DFT-PBE predicts that AlVN2H in P-6m2 (+2% biaxial strain in the (0001) plane) has a calculated energy band gap of 0.0 eV. DFT-PBEsol predicts that nickel antimonide (NiSb) in F-43m has a DOS near E_F (about ±0.2 eV) of 0.842 states/eV per atom, an average Fermi velocity of 6.730 10⁵ m/s and a total-energy difference E − E_P63/mmc of 594.8 meV per atom.